{"compound": "4-layer GaS stack with AbbA BaaB AccA CaaC stacking", "system": "sites lettered from the bottom, anions in capitals", "method": "r2SCAN+rVV10", "interlayer gap d between layers 1 and 2 from the bottom, measured between facing atomic planes [angstrom]": 3.209, "interlayer gap d between layers 2 and 3 from the bottom, measured between facing atomic planes [angstrom]": 3.182, "interlayer gap d between layers 3 and 4 from the bottom, measured between facing atomic planes [angstrom]": 3.210}
{"compound": "6L WS2 with AbA-BcB-CaC-AbA-CaC-AbA stacking", "system": "sites lettered from the bottom, anions in capitals", "method": "rev-vdW-DF2", "remark": "not checked against measurements", "interlayer gap d between layers 1 and 2 from the bottom, measured between facing atomic planes [angstrom]": 3.051, "interlayer gap d between layers 2 and 3 from the bottom, measured between facing atomic planes [angstrom]": 3.051, "interlayer gap d between layers 3 and 4 from the bottom, measured between facing atomic planes [angstrom]": 3.050, "interlayer gap d between layers 4 and 5 from the bottom, measured between facing atomic planes [angstrom]": 3.051, "interlayer gap d between layers 5 and 6 from the bottom, measured between facing atomic planes [angstrom]": 3.052}
{"compound": "6-layer stack of BN in Ab Ca Ab Bc Ab Bc stacking", "system": "sites lettered from the bottom, anions in capitals", "method": "LDA", "remark": "not checked against measurements", "interlayer gap d between layers 1 and 2 from the bottom, measured between facing atomic planes [angstrom]": 3.224, "interlayer gap d between layers 2 and 3 from the bottom, measured between facing atomic planes [angstrom]": 3.229, "interlayer gap d between layers 3 and 4 from the bottom, measured between facing atomic planes [angstrom]": 3.232, "interlayer gap d between layers 4 and 5 from the bottom, measured between facing atomic planes [angstrom]": 3.228, "interlayer gap d between layers 5 and 6 from the bottom, measured between facing atomic planes [angstrom]": 3.224}
{"compound": "6-layer MoS2 with AbA BcB CaC AbA BcB AbA stacking", "system": "sites lettered from the bottom, anions in capitals", "method": "LDA", "remark": "not checked against measurements", "interlayer gap d between layers 1 and 2 from the bottom, measured between facing atomic planes [angstrom]": 2.889, "interlayer gap d between layers 2 and 3 from the bottom, measured between facing atomic planes [angstrom]": 2.894, "interlayer gap d between layers 3 and 4 from the bottom, measured between facing atomic planes [angstrom]": 2.895, "interlayer gap d between layers 4 and 5 from the bottom, measured between facing atomic planes [angstrom]": 2.894, "interlayer gap d between layers 5 and 6 from the bottom, measured between facing atomic planes [angstrom]": 2.889}